Simulation summary

Within HISS, an O vacancy occupied by a single H atom in amorphous In-Ga-Mg-O (In:Ga:Mg = 1:1:1) (remark: a learned potential made the glass; not checked against measurements) is found to have a spread (1σ) over sites in the reaction energy per H of H2 gas filling the vacancy, with charge 0 empty and +1 filled and the Fermi energy at the CBM of 0.52 eV and a spread (1σ) over sites in the reaction energy per H of H2 gas filling the vacancy, with charge +2 empty and +1 filled and the Fermi energy at the CBM of 0.52 eV.